Calculated properties

| Formula | System | Functional | Remark | Average bond length for the stretching mode [Å] |
|---|---|---|---|---|
| a-SiO<sub>2</sub> (4.1 OH/nm²) | band of the O-H stretch of hydrogen-bonded OH bonded to Si (the higher in wavenumber of 2 such; 2 modes per cell) at the reacting site before the step O-H* + (O)2Hf(C5H5)(NMe2)* → (O)3Hf(C5H5)* + HNMe2 (earlier: HfCp(NMe2)3 binds at O-H and loses NMe2 as HNMe2, then the grafted group loses NMe2 as HNMe2 to another O-H), 1.5 nm² cell | DFT-PBEsol | one small patch, and a learned potential made the glass | 0.990 |
| β-Si<sub>3</sub>N<sub>4</sub>(0001) with 6.0 NH<sub>2</sub>/nm² and 6.0 NH/nm² | band of the Si-N stretch of NH2 bonded to Si (2 modes per cell) at the reacting site after the step N-H* + Si(nPr)Cl3 → N-Si(nPr)Cl2* + HCl, 1.5 nm² cell | DFT-PBEsol | the product may have lower forms | 1.726 |
| Ge(001)-2×1 surface without adsorbates | band of the antisymmetric B-H stretch of BH2 bonded to two Ge (one mode per cell) at the reacting site after the step BH3(g) → BH2* + H* (at the two atoms of one dimer (bare Ge and bare Ge)), 2.6 nm² cell | DFT-PBEsol | other bonds also changed, which the equation doesn't show; the product may have lower forms | 1.213 |
| (2×1)-reconstructed Si(100) surface with each dimer atom capped by a single H | band of the C-C stretch of CH3 bonded to C (mixed with the rock of CH3 bonded to C; the highest in wavenumber of 3 such; one mode per cell) at the reacting site after the step Si-H* + Hf(NEtMe)4 → Si-Hf(NEtMe)3* + HNEtMe, 1.2 nm² cell | DFT-PBEsol | the product may have lower forms | 1.524 |